Computed values

crystal	space group	case	method	remark	result
SrLu2S2H4	I4/mmm	+1% uniaxial strain along [100]	r2SCAN	-	energy relative to the unstrained cell 0.660 meV/atom; uniaxial stress, positive in tension 1.440 GPa
Li$_{2}$TlAsI$_{6}$	R$\bar{3}$	ε_[0001] = -1%, uniaxial	PBEsol	-	energy relative to the unstrained cell 0.146 meV/atom; uniaxial stress, positive in tension -0.130 GPa
ScIn$_{2}$N$_{3}$	P$\bar{3}$m1	(0001) plane strained biaxially by -1.5%	PBEsol	-	energy relative to the unstrained cell 7.759 meV/atom; mean in-plane stress, positive in tension -6.753 GPa
Bi$_{3}$SbSe$_{2}$Te$_{4}$	R3m	ε_[1$\bar{1}$00] = +0.75%, uniaxial	PET-OMat-S+D3(BJ) (machine-learned potential)	-	energy relative to the unstrained cell 0.187 meV/atom; uniaxial stress, positive in tension 0.272 GPa
B-V$_{2}$O$_{5}$	C2/c	+1.5% [001]/[010] shear strain	N12	-	energy relative to the unstrained cell 0.239 meV/atom; shear stress 0.491 GPa
NaLi3B2F10	C2/m	+1% biaxial strain in the (001) plane	PET-OMat-S (machine-learned potential)	-	energy relative to the unstrained cell 0.599 meV/atom; mean in-plane stress, positive in tension 0.813 GPa
TiSnPtS$_{6}$	R3	biaxially strained by +2.4% in the (0001) plane, cell otherwise fixed	r2SCAN+D3(BJ)	doubtful: the cells may differ in a second way, such as a distortion that only some of them made, so their differences needn't come from the stated change	energy relative to the unstrained cell 12.22 meV/atom
KNaCu$_{2}$Se$_{2}$	P$\bar{3}$m1	(0001) plane strained biaxially by -2%	LDA	-	energy relative to the unstrained cell 9.374 meV/atom; mean in-plane stress, positive in tension -3.838 GPa
MgCN$_{2}$	R$\bar{3}$m	uniaxially strained by -2.4% along [11$\bar{2}$0], zero transverse strain	PBEsol	-	energy relative to the unstrained cell 3.296 meV/atom; uniaxial stress, positive in tension -3.843 GPa
Li4AgCl5	R3m	+2% uniaxial strain along [1-100], other dimensions held	PBEsol	-	energy relative to the unstrained cell 0.901 meV/atom; uniaxial stress, positive in tension 0.678 GPa
ZrS$_{3}$	P2$_{1}$/m	uniaxially strained by +3% along [010], zero transverse strain	rVV10	-	energy relative to the unstrained cell 8.213 meV/atom; uniaxial stress, positive in tension 3.983 GPa
YAgSeS	P3m1	biaxially strained by +1% in the (0001) plane, cell otherwise fixed	PBEsol	-	energy relative to the unstrained cell 2.229 meV/atom; mean in-plane stress, positive in tension 1.477 GPa
Be$_{2}$Hg$_{2}$STe$_{3}$	Pmm2	(001) plane strained biaxially by -2%	vdW-DF2	-	energy relative to the unstrained cell 4.312 meV/atom; mean in-plane stress, positive in tension -1.207 GPa
Ba$_{2}$Y$_{2}$O$_{5}$	C2/m	ε_[100] = -3%, uniaxial	r2SCAN	-	energy relative to the unstrained cell 5.935 meV/atom; uniaxial stress, positive in tension -3.649 GPa
Cd2SnPbGe2P2As2	P1	+1.6% biaxial strain in the (100) plane	HSE06	-	energy relative to the unstrained cell 3.714 meV/atom; mean in-plane stress, positive in tension 1.449 GPa
Ga6P2As3Sb	P-4m2	+2% biaxial strain in the (001) plane	SevenNet-0 (machine-learned potential)	-	energy relative to the unstrained cell 4.889 meV/atom; mean in-plane stress, positive in tension 1.649 GPa
CaN$_{2}$Cl$_{2}$	C2/m	biaxially strained by +2.4% in the (001) plane, cell otherwise fixed	r2SCAN+rVV10	-	energy relative to the unstrained cell 3.526 meV/atom; mean in-plane stress, positive in tension 0.886 GPa
CuPt-ordered InAlP$_{2}$	-	ε_[0001] = +1%, uniaxial	GFN1-xTB (tight binding)	-	energy relative to the unstrained cell 0.758 meV/atom; uniaxial stress, positive in tension 0.998 GPa
CuIn$_{2}$AsSe$_{2}$	I$\bar{4}$m2	(001) plane strained biaxially by -3%	MACE-MPA-0 (machine-learned potential)	-	energy relative to the unstrained cell 7.740 meV/atom; mean in-plane stress, positive in tension -1.514 GPa
SnGe	P$\bar{6}$m2	ε_[0001] = -1.5%, uniaxial	GFN1-xTB (tight binding)	-	energy relative to the unstrained cell 1.749 meV/atom; uniaxial stress, positive in tension -1.319 GPa
CsLaTe$_{2}$	R3m	ε_[11$\bar{2}$0] = +1.2%, uniaxial	MACE-MPA-0+D3(BJ) (machine-learned potential)	-	energy relative to the unstrained cell 0.690 meV/atom; uniaxial stress, positive in tension 0.434 GPa
CdCN$_{2}$	R$\bar{3}$m	ε_[11$\bar{2}$0] = +0.75%, uniaxial	r2SCAN	-	energy relative to the unstrained cell 0.189 meV/atom; uniaxial stress, positive in tension 0.612 GPa
CsLiGeF$_{6}$	P312	(0001) plane strained biaxially by -3%	PBEsol	-	energy relative to the unstrained cell 5.125 meV/atom; mean in-plane stress, positive in tension -1.715 GPa
Zn$_{4}$SSe$_{2}$Te	I$\bar{4}$2m	ε_[001] = -1%, uniaxial	PET-OMAD-S (machine-learned potential)	-	energy relative to the unstrained cell 0.308 meV/atom; uniaxial stress, positive in tension -0.428 GPa